DFT results

With r2SCAN0, we obtain for the potassium bismuth telluride K$_3$BiTe$_4$ (No. 217) a calculated bandgap of 1.01 eV. Calculations on Cd$_3$S$_3$TeZn (No. 6) (biaxially strained by +1% in the (010) plane, cell otherwise fixed) with DD-r2SCANH yield a calculated bandgap of 2.07 eV. Calculations on C54 TiSi2 (Fddd) (-0.8% biaxial strain in the (100) plane) with HSEsol yield a calculated bandgap of 0.00 eV. As measured, unstrained TiSi2 (face-centred orthorhombic, Fddd) has a band gap of 0 eV (a metal, no gap). Calculations on CdI2-type hafnium disulfide (at 2 gigapascals) with DD-PBE0 yield a calculated bandgap of 1.38 eV. In the lab, HfS2 (P-3m1) at ambient pressure shows a band gap of 1.96 eV. With r2SCAN+D3(BJ), we obtain for S$_4$Se$_2$Ti$_2$Zr (No. 156) (remark: doubtful: the gap is so narrow that the bands may be crossed or inverted) a calculated bandgap of 0.07 eV. Calculations on the tin bismuth telluride SnBi$_2$Te$_4$ (No. 166) with HSE06 yield a calculated bandgap of 0.85 eV. Calculations on the gallium sulfide Ga$_2$S$_5$ (No. 12) with LDA yield a calculated bandgap of 1.18 eV. Calculations on the titanium niobium nitride TiNbN$_2$ (No. 25) with HSE12s yield a calculated bandgap of 0.00 eV.